First-principles data

compound; case; functional; remark; result
C at the Σ5 (310)[001] symmetric tilt grain boundary in fcc Cu; one solute atom per 0.81 nm²; GGA-PBEsol; the same calculation in r2SCAN missed its lab check; lowest segregation energy, referenced to an interstitial site in bulk Cu (negative values favour segregation) -0.95 eV
O at the coincidence-lattice interface between Cu(111) and Si-terminated 3C-SiC(111); area per solute 0.72 nm², supercell with 13:9 surface cells, rotation angle 13.9°, in-plane strains in SiC of -1.4% and -1.4%; r²SCAN; "not checked against measurements; an idealized interface, with no sites tried inside the SiC"; lowest segregation energy, referenced to an interstitial site in bulk Cu (negative values favour segregation) -2.67 eV
O at the coincidence interface of Cu(001) with TiN(001); substituting for Cu 0.9 Å from the interface plane, one solute atom per 0.83 nm², matched at 13:9 surface cells, rotated by 33.7°, TiN strained by 1.5% and 1.5%; r²SCAN; "not checked against measurements; an idealized interface, with no sites tried inside the TiN; the solute relaxes over 1 Å off that site"; segregation energy relative to an interstitial site in bulk Cu (negative = favorable segregation) -2.12 eV
N at the Cu(111)/h-BN interface (coherent, 2 BN layers); area per solute 0.66 nm², supercell with 1:1 surface cells, rotation angle 0°, in-plane strains in BN of 0.7% and 0.7%; RPBE+D4; "not checked against measurements; an idealized interface, with no sites tried inside the BN"; lowest segregation energy, referenced to an interstitial site in bulk Cu (negative values favour segregation) -1.17 eV
hydrogen at the commensurate interface between Cu(111) and the Ta-terminated (0001) surface of trigonal Ta2N; area per solute 0.72 nm², supercell with 13:9 surface cells, rotation angle 13.9°, in-plane strains in Ta2N of -1.2% and -1.2%; RPBE; "not checked against measurements; an idealized interface, with no sites tried inside the Ta2N"; lowest segregation energy, referenced to an interstitial site in bulk Cu (negative values favour segregation) -0.50 eV